Computed values

crystal  symmetry  system  functional  remark  result
1:2 ordered perovskite Ba3MgNb2O9(10-12) covered by fcc Rh(100), lattice match 2  -  -  r²SCAN+rVV10  this method failed a lab check: work of separation  work of separation W_sep 1.52 J m⁻²
monoclinic La2Si2O7(001) with a monoclinic Ba2ZnO3(001) overlayer  -  -  r²SCAN+rVV10 with HSE06 band edges  -  valence band step from La2Si2O7 to Ba2ZnO3 2.16 eV; conduction band step from La2Si2O7 to Ba2ZnO3 -0.316 eV
cubic Mg3NF3(100) covered by tetragonal CoPt(001)  -  -  r²SCAN+rVV10  -  shortest interatomic distance across the interface 2.25 Å; dipole potential step across the interface 1.60 eV
Ga3Co4V  I4/mmm, tetragonal  double counting: fixed, kelvin: 600  r²SCAN+DMFT at 600 K with a fixed double counting  -  magnetic-ion share of the DMFT DOS at the gap edge where that share is smaller (0 if gapless or if a wide band sets the gap) 0.00 %
GaAs1−xSbx (x = 0.875)/In0.1875Al0.25Ga0.5625As0.25Sb0.75 heterojunction grown on AlAs0.25Sb0.75(001)  -  -  HSE06 + spin-orbit coupling  -  conduction band step from GaAs0.125Sb0.875 to In0.1875Al0.25Ga0.5625As0.25Sb0.75 0.0577 eV; valence band step from In0.1875Al0.25Ga0.5625As0.25Sb0.75 to GaAs0.125Sb0.875 0.134 eV; computed band gap Eg of GaAs0.125Sb0.875 0.581 eV; computed band gap Eg of In0.1875Al0.25Ga0.5625As0.25Sb0.75 0.772 eV
Fm-3m Ag(111) on Fm-3m Li2Se(111)  -  -  r²SCAN+rVV10  this method failed a lab check: work of separation  work of separation W_sep 0.599 J m⁻²
cubic Ge(100) with a scheelite-type SrZnF4(001) overlayer  -  -  r²SCAN+rVV10 with HSE06 band edges  -  valence band step from Ge to SrZnF4 -6.29 eV; conduction band step from Ge to SrZnF4 0.697 eV
hexagonal ZnO(11-20) with a β-Mg2Si(111) overlayer  -  -  r²SCAN+rVV10 with HSE06 band edges  -  valence band step from ZnO to Mg2Si 2.19 eV; conduction band step from ZnO to Mg2Si 0.208 eV
orthorhombic Sr3As4(010) with a TiO2(112) [I4_1/amd] overlayer  -  -  r²SCAN+rVV10 with HSE06 band edges  -  valence band step from Sr3As4 to TiO2 -3.31 eV; conduction band step from Sr3As4 to TiO2 -0.852 eV
(11-20) AlNiZr surface  P-62m, hexagonal  no spin  r²SCAN  -  surface energy per unit area 2.11 J m⁻²
tetragonal BaTe2(112) covered by tetragonal MoO2(100)  -  -  r²SCAN+rVV10  this method failed a lab check: work of separation  work of separation W_sep 0.715 J m⁻²
a-AlTaO4/4H-SiC heterojunction  -  -  r²SCAN  a learned potential made the glass  dielectric layer mass density 5.26 g cm⁻³; relative permittivity of the insulating film at optical frequencies 3.22
P63/mcm Ti5Si3(10-10) on Fm-3m Pd(111), fit 2  -  -  r²SCAN+rVV10  -  work of separation W_sep 5.32 J m⁻²; shortest interatomic distance across the interface 2.36 Å; work function of Ti5Si3 minus that of Pd -1.35 eV
cubic SrO(100) with a tetragonal V3B2(100) overlayer  -  -  r²SCAN+rVV10 with HSE06 band edges  this method failed a lab check: a barrier's change between two metals on one substrate  Schottky barrier to the conduction band 0.833 eV; Schottky barrier to the valence band 3.94 eV
NaCl-type LuN(100) covered by cubic TiN(100)  -  -  r²SCAN+rVV10  -  shortest interatomic distance across the interface 2.43 Å; dipole potential step across the interface 0.0641 eV
Au(111)–baddeleyite-type ZrO2(111) interface  -  -  r²SCAN+rVV10  -  metal–substrate distance 2.18 Å
Fm-3m LaTe(100) on R-3m CdCl2(0001)  -  -  r²SCAN+rVV10  -  shortest interatomic distance across the interface 3.06 Å; dipole potential step across the interface -1.22 eV
Im-3m Ta(100) on P21/c TaON(11-1)  -  -  r²SCAN+rVV10  -  shortest interatomic distance across the interface 2.07 Å; dipole potential step across the interface -0.456 eV
rhombohedral La4Ti3O12(0001) with a hexagonal Mg(0001) overlayer  -  -  r²SCAN+rVV10 with HSE06 band edges  this method failed a lab check: a barrier's change between two metals on one substrate  Schottky barrier to the conduction band 0.329 eV; Schottky barrier to the valence band 4.17 eV
rhombohedral MgAl2Se4(0001) covered by CsCl-type SmRh(110)  -  -  r²SCAN+rVV10  this method failed a lab check: work of separation  work of separation W_sep 0.544 J m⁻²
HfSi2 deposited on Cd2SeTe(110)  -  -  r²SCAN  -  energy per unit interface area 0.566 J m⁻²
cubic TaN(100) covered by cubic HfRu(110)  -  -  r²SCAN+rVV10  -  work of separation W_sep 3.64 J m⁻²; shortest interatomic distance across the interface 2.38 Å; work function of HfRu minus that of TaN 1.36 eV
ZnFe  P4/mmm, tetragonal  partner: Al(001), face: (1 0 1)  r²SCAN+rVV10  -  interfacial adhesion work W_adh with Al(001) at the r²SCAN+rVV10 level 2.83 J m⁻²
antifluorite Li2O(111) with a cubic InAs(111)A overlayer  -  -  r²SCAN+rVV10 with HSE06 band edges  -  valence band step from Li2O to InAs 2.27 eV; conduction band step from Li2O to InAs -4.10 eV